| Formula | Symmetry | Case | Functional | Remark | Integrated spin magnetization in the atom's Voronoi volume [electrons] |
|---|---|---|---|---|---|
| 4H-SiC | P63mc | As on Si's site next to B on C's site, 4H polytype, charge +1, spin 1/2, on the quasi-cubic site of C and the quasi-cubic site of Si, about C1 symmetry, nucleus: Si with 3 C at 1.88 to 1.89 Å and 1 B at 1.93 Å, 1.93 Å from the atom with the most spin | PBEsol on HSE06 geometries | probably depends on the cell's size | 0.004 |